Simulation summary

Within DFT (r2SCAN), the (011) Al1 Co6 Fe5 surface in Immm, orthorhombic (outermost layer Fe, subsurface Co and Al and, on the other side, outermost layer Co, subsurface Fe, Co, Fe and Co) is found to have an average surface energy of the two slab faces of 2.89 J m⁻² and a mean direction-averaged surface stress (tensile positive) of 2.4 N/m.
Within DFT (r2SCAN), the (010) C2 Ga1 Ti4 surface in Cmcm, orthorhombic (outermost layer 2 Ti, subsurface Ti and, on the other side, outermost layer Ti, subsurface Ga) is found to have an average surface energy of the two slab faces of 2.98 J m⁻² and a mean direction-averaged surface stress (tensile positive) of 0.1 N/m.
Within DFT (r2SCAN), the (130) Hf1 N3 Zr5 surface in Cmmm, orthorhombic (outermost layer HfZr₂, subsurface 3 N and, on the other side, outermost layer 3 Zr, subsurface 3 N) is found to have an average surface energy of the two slab faces of 2.67 J m⁻² and a mean direction-averaged surface stress (tensile positive) of 3.0 N/m.
Within DFT (r2SCAN), the (100) Al4 Ba1 S7 surface in Pmn2₁, orthorhombic (outermost layer BaS, subsurface AlS₂ and, on the other side, outermost layer AlS₂, subsurface Al₂S₂) is found to have an average surface energy of the two slab faces of 0.59 J m⁻², a filled surface-state level above Ev of 0.65 eV, a lowest empty surface level below the bottom of the conduction band of 0.31 eV and a mean direction-averaged surface stress (tensile positive) of 0.0 N/m.
Within DFT (r2SCAN), the (101̄1) C2 Mo1 Ti1 surface in R3̄m, rhombohedral (outermost layer C, subsurface Mo and, on the other side, outermost layer Ti, subsurface C) is found to have an average surface energy of the two slab faces of 2.86 J m⁻² and a mean direction-averaged surface stress (tensile positive) of -0.2 N/m.
the (110) ordered Ba₀.₇₅Sr₀.₂₅F₂ surface in I4/mmm, tetragonal (outermost layer BaSrF₄, subsurface Ba₂F₄ and, on the other side, outermost layer Ba₂F₄, subsurface BaSrF₄) was studied in DFT (r2SCAN), where its average surface energy of the two slab faces equals 0.52 J m⁻², its filled surface-state level above Ev equals 0.52 eV and its mean direction-averaged surface stress (tensile positive) equals 0.3 N/m.
Within DFT (r2SCAN), the (101̄1) Fe2 Ta1 surface in P6₃/mmc, hexagonal (outermost layer half a plane of Ta, subsurface 2 Fe and, on the other side, outermost layer half a plane of Ta, subsurface TaFe) is found to have an average surface energy of the two slab faces of 2.98 J m⁻² and a mean direction-averaged surface stress (tensile positive) of 1.8 N/m.
Within r2SCAN+rVV10, the (201̄) Ca3 Mg1 Ni2 surface in C2/m, monoclinic (outermost layer half a plane of Ca, subsurface Mg and, on the other side, outermost layer half a plane of Ca, subsurface CaNi) is found to have an average surface energy of the two slab faces of 0.70 J m⁻² and a mean direction-averaged surface stress (tensile positive) of 0.4 N/m.